[DFT-PBEsol] FeLi₂Se₃ (C2/m, No. 12): mean density of states in a window of roughly ±0.4 eV centred on EF = 0.633 states/eV per atom, spin polarization around the Fermi energy = -57.91 %, largest local magnetic moment (spin contribution) = 1.679 Bohr magnetons
[DFT-PBEsol] Mn₂Sr₃Ba₃N₆ (P6̄, No. 174), +4.5% biaxial strain parallel to (0001): mean density of states in a window of roughly ±0.4 eV centred on EF = 0.448 states/eV per atom, spin polarization around the Fermi energy = 55.87 %, largest local magnetic moment (spin contribution) = 1.080 Bohr magnetons, energy relative to the unstrained structure = 9.064 meV per atom, mean in-plane stress (negative in compression) = 1.336 GPa
[DFT-PBEsol] Al₂TiHf₃C₂ (P3̄m1, No. 164), -0.75% biaxial strain parallel to (0001): mean density of states in a window of roughly ±0.4 eV centred on EF = 0.356 states/eV per atom, energy relative to the unstrained structure = 1.968 meV per atom, mean in-plane stress (negative in compression) = -2.600 GPa
[DFT-PBEsol] WSnS2Te2 (Imm2), +1% biaxial strain in the (100) plane: mean density of states in a window of roughly ±0.4 eV centred on EF = 0.449 states/eV per atom, energy relative to the unstrained structure = 0.565 meV per atom, mean in-plane stress (negative in compression) = 0.382 GPa
[DFT-PBEsol] CuO (copper(II) oxide), two-dimensional (2D) nanosheet: mean density of states in a window of roughly ±0.4 eV centred on EF = 0.455 states/eV per atom, highest zone-center phonon frequency of the computed cell = 607.6 cm^-1
[SCAN] NbTaC₂ (P6̄, No. 174): mean density of states in a window of roughly ±0.4 eV centred on EF = 0.527 states/eV per atom
[PW91] AlNbHfC (P6₃mc, No. 186): mean density of states in a window of roughly ±0.4 eV centred on EF = 0.322 states/eV per atom
[vdW-DF-cx] Fe8Co7Ni (P4/mmm): mean density of states in a window of roughly ±0.4 eV centred on EF = 0.828 states/eV per atom, spin polarization around the Fermi energy = -60.24 %, largest local magnetic moment (spin contribution) = 2.841 Bohr magnetons